* As1 Re1 Te1 [Pmn21]: r2SCAN density 10.72 g/cm³, energy above competing phases 130 meV/atom, cohesive energy 4.25 eV/atom